Calculated properties

Formula & Symmetry & System & Functional & Calculated smallest direct gap [eV] & experimental value \\
\hline
orthorhombic BiLaO3 & Pnma, no. 62 & (100) face, 6.5 Å film & HSE06 & 3.634 & - \\
SrHI & P4/nmm & sheet, 1 layer & rVV10 & 4.145 & - \\
orthorhombic BiAgSF2 & Cmcm, no. 63 & (100) face, 3.8 Å film & HISS+SOC & 4.242 & - \\
ZnBaP & - & (010)-oriented slab, about 12 Å thick (on the ordered crystal's own axes), with Cu for the outermost Zn & HSEsol & 0.932 & - \\
monoclinic Sr4BaO5 & C2/m, no. 12 & (010) face, 5.5 Å film & PBEsol & 1.179 & - \\
HfZrTiS6 & Cm & - & HSE06+D3 & 1.445 & - \\
alpha-Mg2C3 & - & (001) face, 3.7 Å film & AM05 & 1.821 & - \\
Ga2Al2NP3 & Cm & - & HSE06 & 1.182 & - \\
BaGaGeH & P3m1 & (11-20) surface, 8.6 Å film & r²SCAN+D3(BJ) & 0.847 & - \\
monoclinic AuTlI6 & C2/m, no. 12 & (010) face, 11.2 Å film & HSE06 & 2.145 & - \\
cubic K2FrAs & Fm-3m, no. 225 & - & mBEEF & 1.330 & - \\
rhombohedral AlZnPS & R3m, no. 160 & (11-20) face, 13.4 Å film & HSE06 & 2.826 & - \\
tetragonal AgLi2AsS4 & I-42m, no. 121 & (100) face, 11.1 Å film & HSE06 & 2.387 & - \\
trigonal InGeO3 & P-31m, no. 162 & (10-10) face, 13.9 Å film & HSE06 & 2.532 & - \\
B1 CdO & - & (001) face, 21.2 Å film & HSE06 & 2.240 & bulk CdO (Fm-3m): smallest direct gap 2.28 eV \\
monoclinic Ge2Si3 & C2/c, no. 15 & (001) face, 12.4 Å film, hydrogen-capped & WC & 1.435 & - \\
monoclinic NbAlO4 & C2/c, no. 15 & (110) face, 8.6 Å film & HSE06 & 3.909 & - \\
NaP & - & (001)-oriented slab, about 10 Å thick, with Cs for the outermost Na & HSEsol & 0.812 & - \\
orthorhombic PbCa2 & Pnma, no. 62 & (100) face, 18.4 Å film & HSEsol & 0.718 & bulk PbCa2 (PbCl2 type, Pnma): band gap 0.46 eV \\
α-SnO & P4/nmm, no. 129 & two-dimensional crystal, 2 layers & LDA & 2.090 & bulk SnO (P4/nmm): smallest direct gap 2.27 eV \\
tetragonal Mg3BN3 & P4/mmm, no. 123 & (110) face, 8.7 Å film & HSE06 & 2.009 & - \\
RbSr2TaO5 & Immm & (010) surface, 6.2 Å film & r²SCAN+D3(BJ)-ATM & 2.746 & - \\
monoclinic YHOSe & P21/m, no. 11 & (010) face, 11.8 Å film & HISS & 3.861 & - \\
trigonal HgB2C8N8 & P-3m1, no. 164 & - & rVV10 & 4.499 & - \\
MgCdHgS3 & Imm2 & (010) surface, 8.2 Å film & HSE06 & 2.430 & - \\
monoclinic MgSb2F8 & C2/m, no. 12 & two-dimensional crystal, 2 layers & PBEsol+D3(BJ) & 4.990 & - \\
KInO2 & P63/mmc & (11-20) surface, 8.3 Å film & HSE06 & 3.211 & - \\
Pb2O3 & - & (001) film, about 9 Å thick, with Si for the outermost Pb & HSE06 & 0.850 & - \\
hexagonal CuCaAs & P-6m2, no. 187 & (11-20) face, 4.1 Å film & HSE06 & 0.752 & - \\
monoclinic HfTlS2Cl & P21/m, no. 11 & (001) face, 8.4 Å film & HSE06 & 2.513 & - \\
tetragonal KHBr2 & I4/mcm, no. 140 & (100) face, 10.9 Å film & HSE06 & 5.604 & - \\
SiSb2Te4 & R-3m & sheet, 1 layer & HSE06 & 0.928 & - \\